Calculated properties

At the TASK level, V_O + 2 H near the m-HfO₂(001)/a-SiO₂ interface (1.5 Å from interface 1 in m-HfO₂) (remark: one site in one model; the same calculation in HSE06 missed its lab check) shows a (+2/0) charge transition level above the VBM of monoclinic HfO₂ of 3.25 eV, a (0/-1) charge transition level above the VBM of monoclinic HfO₂ of 4.80 eV and a (-1/-2) charge transition level above the VBM of monoclinic HfO₂ of 5.20 eV.